First-principles data

r²SCAN predicts that an O atom (bonded to 2 In, 1 Ga and 1 Zn at 1.90 to 2.31 Å) in amorphous InGaZnO4 with a low mass density of 4.75 g cm⁻³ (quenched structure 4, no defects) (remark: such values missed their lab check; a learned potential made the glass) has a NQCC C_Q for ¹⁷O of 2.88 MHz and an asymmetry parameter η of the electric field gradient tensor of 0.82.